## gaseous Mg(OEt)⁺, singlet, cation of: ethoxomagnesium
ωB97X-D3(BJ) results
magnesium–oxygen distance: 1.760 angstrom

## gaseous Mg(acac)2(PH3), acac: acetylacetonato
PBE0-D3(BJ) results
d(Mg-O), centre to ligand: 1.948 angstrom
d(Mg-P), centre to ligand: 3.264 angstrom
q_IAO of the central Mg: 1.65 e
Bader partial charge on the Mg centre: 1.77 e

## gaseous Mg(OAc)2, name: bis(acetato)magnesium
ωB97X-D3(BJ) results
Mg–O distance (center to ligand): 2.006 angstrom
min ∠O-Mg-O: 67 deg
largest ∠O–Mg–O: 135 deg